First-principles data

The hydrogen–fluorine complex (H_i–F_O) in monoclinic hafnium(IV) oxide (lowest-energy configuration for each charge state) was studied in HSE (remark: the pair may not be bound; not checked against measurements), where its lowest principal value of the defect elastic dipole, q = +2, Fermi energy at the valence-band maximum (expansion positive) equals -3.9 eV, its intermediate principal value of the elastic dipole tensor (positive = expansive) for charge state +2, Fermi level at the VBM equals 3.7 eV and its elastic dipole tensor, max. principal value (q = +2, EF at VBM, > 0 for expansion) equals 9.3 eV. an interstitial O2 molecule in amorphous In-Ga-Zn oxide (In:Ga:Zn = 3:1:2) (at a site next to a void, relaxing in charge state 0 to triplet O2 with one O–Zn bond of 2.45 Å and the other O not bonded to any metal) was studied in r²SCAN (remark: a learned potential made the glass; not checked against measurements, and a related check on crystals missed; one site in one model; includes a lasting rearrangement of the glass), where its trap depth Ec − Et (0/1−) equals 0.03 eV and its trap depth Ec − Et (1−/2−) equals 0.12 eV. Within r²SCAN, an O vacancy near the interface of Al2O3 on Al0.25Ga0.75N(0001) (0.8 Å into the amorphous Al2O3 from interface 1, the Ga face, (0001), of Al0.25Ga0.75N against Al2O3, total charge +1, reaction: H in the O vacancy → the vacancy + H on a nearby anion) (remark: one path at one site in one model; only H's modes are counted; not checked against measurements) is found to have a zero-point energy contribution to the forward reaction barrier for hydrogen (¹H) of -0.047 eV, a zero-point energy correction to the forward activation energy, with deuterium of -0.033 eV, a zero-point contribution to the barrier of the back reaction with hydrogen of -0.171 eV, a zero-point vibrational energy correction to the reverse activation barrier, deuterium isotope of -0.121 eV, a ZPE correction to ΔE_rxn with ordinary hydrogen (protium) of 0.124 eV and a ΔE_ZPE (reaction, D) of 0.088 eV. Within HSE06 on r2SCAN geometries, an O atom (bonded to 1 In and 2 Ga; to 1 In, 2 Ga and 1 Zn without the defect; 3.44 Å from the defect) at interstitial H (charge -1; as H on metal; nearest metals Ga at 1.7 Å, Zn at 1.8 Å, Ga at 2.5 Å, In at 2.9 Å and In at 3.2 Å) in amorphous InGaZnO4 generated with a cooling rate of 3 K/ps (remark: such values missed their lab check; a learned potential made the glass; usually not the lowest form at this charge) is found to have a nuclear quadrupole coupling constant C_Q of ¹⁷O of 4.65 MHz. Al_5/CH3–Si(111) (one CH3 on each top-layer Si atom) (lowest-energy structure found, unreacted with the surface) was studied in rev-vdW-DF2 (remark: the same calculation in r2SCAN+rVV10 missed its lab check), where its energy per atom to break the cluster up completely into isolated adatoms on the surface equals 1.56 eV, its energy required to detach a single atom from the cluster onto the bare surface as an isolated adatom equals 2.42 eV, its formation energy per atom relative to the bulk metal equals 1.55 eV, its energy released per atom on forming the adsorbed cluster from free gas-phase atoms (positive if exothermic) equals 1.80 eV and its dissociation energy into adsorbed 3-atom and 2-atom clusters equals 2.97 eV. Substitutional S on the As sublattice at an anti-phase boundary on (110) in aluminium arsenide (space group F-43m) (after a lateral shift from the ideal structure, charge state +1) was studied in r²SCAN (remark: not checked against measurements; the reference site may not be converged), where its ΔE_seg (site adjacent to the fault plane, nearest position, negative = segregation favored) equals 0.558 eV and its E_seg at the most stable site near the fault, negative for binding equals -0.114 eV. Within rev-vdW-DF2//r2SCAN+rVV10, the reaction ZrCl4 → ZrCl3* + Cl* on TiN(100) (clean surface) (surface cell area 1.16 nm²) (remark: r2SCAN+rVV10 missed its lab check on barriers) is found to have a barrier height measured from the adsorbed state of 1.42 eV and an energy of the transition state with respect to the separated reactants of -1.97 eV. Within PBEsol ΔSCF on HSE06 geometries, a Zr atom (bonded to 6 O at 2.08 to 2.56 Å; 1.7 Å from the defect's centre; 6.3 Å into the orthorhombic Hf0.5Zr0.5O2 from the interface) at an O vacancy (charge -2; 5.7 Å into the orthorhombic Hf0.5Zr0.5O2 from the interface) in a stack of orthorhombic Hf0.5Zr0.5O2(100)/amorphous SiO2 stack (remark: atoms' shifts narrowly missed their lab check; one small model of the interface; the alloy is an ordered stand-in) is found to have a core-level Zr 3d binding-energy shift (relative to the mean line inside the orthorhombic Hf0.5Zr0.5O2 without the defect) of -2.00 eV, an initial-state part of the Zr 3d shift (relative to the mean line inside the orthorhombic Hf0.5Zr0.5O2 without the defect) of -1.02 eV and a Zr 3d ΔBE, final-state part (ref. mean line inside defect-free o-Hf0.5Zr0.5O2) of -0.98 eV. Within r²SCAN, a Ga atom (bonded to 5 O; 3.87 Å from the defect) at an O vacancy (charge +2; the missing O was bonded to 1 In and 2 Ga; nearest metals In at 1.8 Å, Ga at 1.9 Å, Ga at 2.2 Å, Ga at 3.5 Å and Zn at 3.7 Å) in non-crystalline In–Ga–Zn oxide with [In]:[Ga]:[Zn] = 1:2:1 (remark: such values missed their lab check; a learned potential made the glass; includes a lasting rearrangement of the glass) is found to have a ⁷¹Ga C_Q of 18.7 MHz and an electric field gradient asymmetry parameter of 0.42. An inhibitor layer of acetic acid (bound by AcOH + OH* → C2H3O2* + H2O) on amorphous SiO2 surface with an OH density of 4.1 nm⁻² (surface cell area 1.45 nm²) was studied in ωB97M-V//r2SCAN+rVV10 (remark: r2SCAN+rVV10 missed its lab check on layers' densities and losses; one patch of a glass that a learned potential made; the slab has a lower form), where its coverage at saturation, defined by site exhaustion or by further molecules gaining over 0.5 eV less than the first equals 3.4 molecules per nm². Within DD-RSH-CAM, a boron substitutional on hafnium in zircon-type hafnium(IV) silicate is found to have a nearest-neighbor B-O distance (charge state +3) of 1.37 Å, an off-centre displacement of the B atom at charge +3 of 1.46 Å, a nearest-neighbor B-O distance (charge state +2) of 1.36 Å, an off-centre displacement of the B atom at charge +2 of 1.49 Å, a nearest-neighbor B-O distance (charge state +1) of 1.37 Å and an off-centre displacement of the B atom at charge +1 of 1.46 Å. the reaction Mo(C6H6)2* → Mo(cyclo[CCHCHCHCHCH])(C6H6)* + H* on Mo(110) precovered with 1.1 C6H6 per nm² (supercell area of 1.75 nm²) was studied in rev-vdW-DF2 (remark: this method missed its lab check on clean surfaces' barriers; any barrier to entering the layer is left out), where its apparent activation energy relative to the gas-phase reactant equals -0.99 eV. Within GGA-PBEsol, copper in an interstitial position in zinc-blende gallium monophosphide (q = +1) is found to have a diagonal element of the isotropic on-site force-constant matrix of Cu of 2.6 eV/Å². (Zn, Hf)-codoped w-AlN with Zn on 8.33% and Hf on 8.33% of cation sites ((0001) film, -3% epitaxial strain, one Al40Zn4Hf4N48 SQS supercell, single-domain state) was studied in r2SCAN+rVV10, where its clamped-ion term e33^(0) equals -0.68 C/m2, its relaxed-ion minus clamped-ion piezoelectric constant e33 equals 1.91 C/m2 and its frozen-ion elastic constant C33 equals 502 GPa. Ca-substituted wurtzite GaN, 6.25% on cation sites, with 2.08% of N sites vacant to compensate (zero pressure, one Ga45Ca3N47 SQS) was studied in r²SCAN (remark: not checked against measurements), where its electromechanical coupling coefficient k_t² equals 2.9 %. Within transition-state theory on HSE06-D3(BJ)//r2SCAN+rVV10, the reaction Si2H6(g) → SiH3* + SiH3* (dissociative adsorption; SiH3 goes to the In atom and SiH3 to the P atom) at two top atoms that surface each other across a trough (bare In and bare P) on clean (110) surface of InP (cell area 1.47 nm²) (remark: r2SCAN+rVV10 missed its lab check on barriers) is found to have a log10 of the pseudo-first-order rate constant (s⁻¹) for reaction of a free site with the gas at 1 Torr and 400 °C of 0.9, a log10 of the pseudo-first-order rate constant (s⁻¹) for reaction of a free site with the gas at 1 Torr and 550 °C of 1.0, a log10 of the pseudo-first-order rate constant (s⁻¹) for reaction of a free site with the gas at 1 Torr and 700 °C of 1.2, a common logarithm of the rate coefficient in s⁻¹ for reaction from the adsorbed state at T = 400 °C of 5.5, a common logarithm of the rate coefficient in s⁻¹ for reaction from the adsorbed state at T = 550 °C of 6.6 and a common logarithm of the rate coefficient in s⁻¹ for reaction from the adsorbed state at T = 700 °C of 7.4.